[r²SCAN] TlBiF6 in #163: volume = 17.3 Å³/atom